Simulation summary

Calculations on gaseous SbOF⁻ (doublet, anion of: fluorooxoantimony) with ωB97X-D3(BJ) yield a Hirshfeld charge q(Sb) of -0.04 e, a Hirshfeld charge q(O) of -0.59 e, a Hirshfeld charge q(F) of -0.38 e, a Hirshfeld spin density on Sb of 0.74, a Hirshfeld spin density on O of 0.23 and a Hirshfeld spin density on F of 0.03.
Calculations on gaseous Sb(SiMe3)2⁻ (singlet, anion of: bis(trimethylsilyl)antimony) with ωB97X-D3(BJ) yield a Hirshfeld charge q(Sb) of -0.47 e and a Hirshfeld charge on each trimethylsilyl ligand of -0.27 e.
With ωB97X-D3(BJ), we obtain for gaseous SbCl2(OEt) (name: dichloro(ethoxo)antimony) a Hirshfeld charge q(Sb) of 0.55 e, a q_Hirshfeld per Cl atom of -0.18 e and a net charge on the OC2H5 ligand from Hirshfeld population analysis of -0.19 e.
With ωB97X-D3(BJ), we obtain for gaseous SbHMe (name: hydrido(methyl)antimony) a Hirshfeld charge q(Sb) of 0.16 e, a Hirshfeld charge of the lone H atom attached to the central Sb atom of -0.07 e, a total Hirshfeld charge of the methyl group of -0.09 e, a Hirshfeld spin density on Sb of 0.92, a Hirshfeld spin population on the terminal H atom bonded to the central Sb of 0.02 and a methyl Hirshfeld spin population of 0.06.